Simulation summary

La$_2$SiO$_5$(100) deposited on YNbO$_4$(010) was studied in r2SCAN+rVV10 with HSE06 band edges, where its valence offset (film less substrate) equals 0.79 eV and its conduction offset (film less substrate) equals 1.85 eV.
P63/m Si3N4(10-10) on Fm-3m MgSe(100) was studied in r2SCAN+rVV10 with HSE06 band edges, where its valence offset (film less substrate) equals -0.80 eV and its conduction offset (film less substrate) equals 2.45 eV.
cubic ZnS(110) deposited on Si$_3$Ge(112) [diamond structure (110)], lattice match 4 was studied in r2SCAN+rVV10 with HSE06 band edges (remark: this method missed its lab check), where its valence offset (film less substrate) equals -1.96 eV and its conduction offset (film less substrate) equals 0.62 eV.
Within r2SCAN+rVV10 with HSE06 band edges, AgLaOS(001) deposited on BaCu$_2$S$_2$(100) is found to have a valence offset (film less substrate) of -0.46 eV and a conduction offset (film less substrate) of -0.10 eV.